1. IrRhNiAl₃ in P3m1, neutral rhodium vacancy defect, 36-atom cell, from the pure elements: LDA (remark: doubtful: it includes the strain energy of another functional's geometry) energy of formation 1.61 eV